Compound, Symmetry, Theory, Result, observed
ZnAlON, "Pmc21, no. 26", r2SCAN meta-GGA, index of refraction for a-polarized light 2.048; refractive index for light polarized along the b axis 2.044; refractive index for polarisation parallel to the c-axis 2.056, -
KBi2CuS4, Cmc21, r2SCAN meta-GGA, index of refraction for a-polarized light 3.325; refractive index for light polarized along the b axis 2.947; refractive index for polarisation parallel to the c-axis 3.159, -
YBO2Se, Cmc21, r2SCAN meta-GGA, index of refraction for a-polarized light 2.174; refractive index for light polarized along the b axis 1.799; refractive index for polarisation parallel to the c-axis 1.959, -
Li2SrGeS4, "I-42m, no. 121", r2SCAN meta-GGA, ordinary index of refraction no (E ⊥ c) 2.134; refractive index for polarisation parallel to the c-axis 2.124, -
melilite-type Ba2MgGe2O7, -, r2SCAN meta-GGA, ordinary index of refraction no (E ⊥ c) 1.715; refractive index for polarisation parallel to the c-axis 1.754, -
W3Se2S4, "P-6m2, no. 187", r2SCAN and r2SCAN+rVV10, ordinary index of refraction no (E ⊥ c) 3.653; refractive index for polarisation parallel to the c-axis 2.249, -
Ba2Se3S, "P1, no. 1", r2SCAN and r2SCAN+rVV10, refractive index for light polarized at θ = 1° from z and φ = 135° from x 2.090; refractive index for light polarized at θ = 89° from z and φ = −15° from x 2.249; refractive index for light polarized at θ = 89° from z and φ = −105° from x 2.971, -
CTAS (Ca3Al3TaSi2O14), -, r2SCAN meta-GGA, ordinary index of refraction no (E ⊥ c) 1.744; refractive index for polarisation parallel to the c-axis 1.782, -
ZnInGaSe4 (zinc indium gallium selenide), "I-4, no. 82", r2SCAN meta-GGA, ordinary index of refraction no (E ⊥ c) 2.637; refractive index for polarisation parallel to the c-axis 2.621, -
Zn2SeS, "R3m, no. 160", r2SCAN meta-GGA, ordinary index of refraction no (E ⊥ c) 2.433; refractive index for polarisation parallel to the c-axis 2.428, -
Ca3Ga2Ge4O14, "C2, no. 5", r2SCAN meta-GGA, refractive index for light polarized at θ = 88° from z and φ = 180° from x 1.812; refractive index for light polarized along the b axis 1.814; refractive index for light polarized at θ = 2° from z and φ = 0° from x 1.841, "Ca3Ga2Ge4O14 (P321): refractive index 1.8239 (at 589 nm, greatest principal value)"
BaV2O6 (barium vanadium oxide), "C222, no. 21", r2SCAN meta-GGA, index of refraction for a-polarized light 1.937; refractive index for light polarized along the b axis 1.901; refractive index for polarisation parallel to the c-axis 1.856, -